Computed values

crystal, space group, case, theory, remark, result, experimental value
Pb4GeS3Se2, I4mm, in the Pb4SnS3Se2 lattice, PET-OMAD-S (machine-learned potential), -, lowest zone-center optical phonon frequency (negative if imaginary) -102.7 cm^-1, -
La3YNi4, Cm, -, DFT-r2SCAN, -, mean atomic volume 22 Å³ per atom, -
Cu2AlBSe4, I-4, +3% axial strain in the [001] direction, PET-MAD-S 1.6 (machine-learned potential), -, mean atomic volume 19 Å³ per atom, -
PdInNiSn2, P3m1, -, HISS, without LO-TO splitting, maximum zone-center phonon frequency (no LO-TO splitting) 169 cm^-1, -
Ca2Cu3, Immm, -, PET-OMat-S (machine-learned potential), without LO-TO splitting, maximum zone-center phonon frequency (no LO-TO splitting) 236 cm^-1, -
Sr2SnO2Se2, C2/m, -, DFT-PBEsol, -, static dielectric constant 18, -
Mo2GaC, R3m, -, optPBE-vdW, -, lowest zone-center optical phonon frequency (negative if imaginary) 109.9 cm^-1, -
Cs2AgRhF6, Fm-3m, -, SevenNet-0 (machine-learned potential), -, lowest zone-center optical phonon frequency (negative if imaginary) 61.94 cm^-1, -
Pt3Cu, P4/mmm, -, DFT-r2SCAN, -, mean atomic volume 14 Å³ per atom, -
YInO3, Pnma, sheared by +1.5% between the [001] and [010] axes, DFT-r2SCAN, -, static dielectric constant 36, "unstrained YInO3 (hexagonal, P63cm): static permittivity = 10 (298 K, impedance analysis)"
SiSeS, I2_12_12_1, -, HSE12, doubtful: it includes the strain energy of another functional's geometry, enthalpy of mixing ΔH_mix from the I-42d end members SiS2 and SiSe2 7.061 meV per atom, -
Ag4NiAu, P4/mmm, -, HISS, -, lowest zone-center optical phonon frequency (negative if imaginary) 53.11 cm^-1, -